{"formula": "Ru_Pt point defect in suspended monolayer 1T-PtS₂", "xc": "rev-vdW-DF2", "remark": "such values missed their lab check", "(+/0) level relative to the valence band maximum [eV]": 0.03, "donor ionization energy (+/0) [eV]": 1.73, "defect level ε(+1/0) with respect to the vacuum level [eV]": -6.53, "acceptor ionization energy (0/−) [eV]": 1.12, "(0/−) level's depth below the conduction band minimum [eV]": 0.64, "defect level ε(0/-1) with respect to the vacuum level [eV]": -5.44}
{"formula": "amorphous SiO₂ with 4.1 OH/nm²", "case": "reaction O-H* + Hf(NMe2)4 → O-Hf(NMe2)3* + HNMe2 (Hf(NMe2)4 = tetrakis(dimethylamido)hafnium) at a full inhibitor layer of butanoic acid (bound by nPrCOOH + OH* → C4H7O2* + H2O; 3.4 per nm²), less one molecule per cell,, lateral cell area 1.45 nm², under 10 Pa of gas", "xc": "transition-state theory on r²SCAN+rVV10", "remark": "not checked against measurements; from a constrained structure, not a true saddle; one patch of a glass that a learned potential made; the slab has a lower form; the true top may be higher; with estimated vibrations", "log10(net TOF / s⁻¹) at 150 °C, without competing reactions": 3.0, "log10(net TOF / s⁻¹) at 250 °C, without competing reactions": 1.5, "log10(net TOF / s⁻¹) at 350 °C, without competing reactions": 0.4}
{"formula": "one He atom on free-standing monolayer h-BN with a four-atom hole (one N and its three neighbours) whose 6 rim atoms each carry one H", "case": "transition-state structure for through-plane transport", "xc": "r²SCAN+rVV10", "frozen-sheet ν̃_harm of the highest guest mode [1/cm]": 408, "2nd largest harmonic wavenumber from the guest-only partial Hessian (sheet frozen) [1/cm]": 296, "magnitude of the imaginary frequency along the path for a fixed sheet [1/cm]": 145}
{"formula": "gaseous Mo(NH2O)(OH)I2", "xc": "PW6B95-D3(BJ)//ωB97X-D3(BJ)", "remark": "the singlet is spin-contaminated, so the true gap may be twice this", "spin-state splitting (singlet minus triplet) [kJ/mol]": 31.1}